compound & symmetry & system & theory & remark & result & experiment \\
\hline
Zr$_{2}$Ni$_{2}$Ag & P4/mbm, tetragonal & - & DFT-LDA & - & density of states within about 0.4 eV of the Fermi level 0.761 states/eV per atom & - \\
SrCa$_{2}$Te$_{3}$ & Immm, orthorhombic & - & r2SCAN+D3(BJ) & - & calculated band gap 1.97 eV & - \\
(100)-oriented BaRhPdSb$_{2}$ surface & P4/nmm, tetragonal & 7.0-Å-thick slab & PET-MAD-S 1.6 (machine-learned potential) & - & surface energy 0.75 J/m² & - \\
Ba$_{2}$TiRuO$_{6}$ & P4/mmm, tetragonal & neutral titanium-on-barium antisite ($\mathrm{Ti_{Ba}}$), 30-atom host supercell, chemical potentials taken from the elemental phases & MACE-MPA-0 (machine-learned potential) & - & defect formation energy 1.48 eV & - \\
PdCo2Ta4Se12 & - & neutral Ta-on-Co antisite in a sheet, 38-atom cell, from the pure elements & DFT (PBEsol) & doubtful & defect formation energy 0.36 eV & - \\
(11$\bar{2}$0)-oriented HfTiAsP surface & P$\bar{3}$m1, trigonal & 3.6-Å-thick slab & DFT (PBEsol) & - & work function 4.80 eV & - \\
Mg$_{2}$Zn$_{6}$S$_{7}$Se & Cm, monoclinic & copper-for-zinc substitution ($\mathrm{Cu_{Zn}}$) (site 1 of 6), 1 in every 12 substituted & HSE06 hybrid DFT & doubtful: it includes the strain energy of another functional's geometry & substitution energy 2.34 eV & - \\
GaAl$_{2}$As$_{3}$ & Pmn2$_{1}$, orthorhombic & - & PET-OMAD-S (machine-learned potential) & - & energy of formation -0.39 eV per atom & - \\
Li2YLuF8 & I-4 & - & DFT (PBEsol) & - & shear modulus (Hill average) 33.22 GPa; Young's modulus (Hill average) 88.53 GPa; highest zone-centre vibration of the computed cell 471.8 cm⁻¹; energy of mixing from LiYF4 and LiLuF4 in the I41/a structure 0.111 meV/atom; Poisson's ratio (Hill average) 0.332; longitudinal speed of sound in a polycrystal 5.090 km/s & - \\
(110)-oriented Au$_{2}$GaSb surface & I$\bar{4}$2d, tetragonal & 9.6-Å-thick slab & rMS-RPBEl & - & density of states within about 0.2 eV of the Fermi level 0.435 states/eV per atom & - \\
In$_{4}$Al$_{3}$P$_{6}$As & R3m, rhombohedral & neutral indium vacancy ($\mathrm{V_{In}}$) (site 2 of 4), 42-atom host supercell, chemical potentials taken from the elemental phases & r2SCAN+D3(BJ)-ATM & - & defect formation energy 4.74 eV & - \\
Ir2Co & C2/m & (100) surface, 9.3 Å film & HSE06 hybrid DFT & - & density of states within about 0.2 eV of the Fermi level 0.551 states/eV per atom; spin polarisation near the Fermi level -21.32 %; largest spin moment on one atom 2.417 μB & - \\
Ti4CrGe3 & I4/mcm & (101) surface, 6.6 Å film & DFT (PBEsol) & doubtful & mean distance to the nearest neighbour 2.527 Å; distance between the film's outermost nuclei 5.470 Å; shortest distance between two atoms 2.323 Å & - \\
LaPdAl$_{11}$ & P$\bar{1}$, triclinic & neutral aluminum vacancy ($\mathrm{V_{Al}}$) (next to 9 Al, 2 La and 1 Pd), periodic cell with 26 atoms & r2SCAN meta-GGA & - & mean outward shift of the defect site's first shell of neighbours -0.034 Å; largest shift of a host atom 0.173 Å & - \\
MgPb$_{3}$S$_{2}$Se$_{2}$ & R3m, rhombohedral & antimony-for-lead substitution ($\mathrm{Sb_{Pb}}$) (next to 6 S), 1 in every 12 substituted & HSE06 hybrid DFT & doubtful: it includes the strain energy of another functional's geometry & substitution energy 1.73 eV & - \\
Gd$_{2}$Te$_{3}$ & Pnma, orthorhombic & - & DFT (PBEsol) & - & lattice constant a 11.93 Å; lattice constant b 4.279 Å; lattice constant c 11.62 Å; density 7.811 g/cm³; mean distance to the nearest neighbour 3.092 Å; shortest distance between two atoms 3.078 Å & density = 7.7 g/cm³ (orthorhombic, 298 K) \\